Simulation summary

Task: estimate the PBEsol result for BaAgI2Br (C2).
Answer: formation energy from the elements -1.40 eV atom⁻¹

Task: estimate the PBEsol result for Cd2Sn2ZnSe5 (R3m).
Answer: formation energy from the elements -0.40 eV atom⁻¹

Q: What does BEEF-vdW give for H2Mg2O3 (P-3m1)?
A: The formation energy from the elements is -2.04 eV atom⁻¹.

Task: estimate the PBEsol result for Mg3CdTeS3 (R3m).
Answer: formation energy from the elements -1.06 eV atom⁻¹

Task: estimate the WC result for TaPt (P4/nmm) (remark: doubtful: it includes the strain energy of another functional's geometry).
Answer: formation energy from the elements -0.62 eV atom⁻¹

Q: What does SevenNet-l3i5 (machine-learned potential) give for PdTl2Cl6 (Fm-3m)?
A: The formation energy from the elements is -0.76 eV atom⁻¹.

Task: estimate the MS2 result for Ru3Ir (P-6m2).
Answer: formation energy from the elements -0.03 eV atom⁻¹

Task: estimate the r²SCAN result for Pd3PtAu2In6 (Immm).
Answer: formation energy from the elements -0.40 eV atom⁻¹

Task: estimate the LDA result for ZrV2N (P4/nmm) (remark: doubtful: it includes the strain energy of another functional's geometry).
Answer: formation energy from the elements -1.05 eV atom⁻¹

Task: estimate the LDA result for Pt2CuAl (Pmmm).
Answer: formation energy from the elements -0.70 eV atom⁻¹

Q: What does HSE06 give for Hg2Zn2Se3Te (R3m)?
A: The formation energy from the elements is -0.51 eV atom⁻¹.

Task: estimate the PET-MAD-S 1.6 (machine-learned potential) result for Sc4SnN2S (P-6m2).
Answer: formation energy from the elements -1.79 eV atom⁻¹

Q: What does PBEsol give for ordered Zr0.5Ti0.5As (R-3m)?
A: The formation energy from the elements is -1.02 eV atom⁻¹.

Q: What does vdW-DF-cx give for HfNbSi2C4 (P3m1)?
A: The formation energy from the elements is -0.03 eV atom⁻¹.

Task: estimate the r²SCAN result for Cu2InAlOSe3 (P1).
Answer: formation energy from the elements -0.82 eV atom⁻¹

Q: What does PBEsol give for ordered PtSi1.25Ge0.75 (P-43m)?
A: The formation energy from the elements is -0.43 eV atom⁻¹.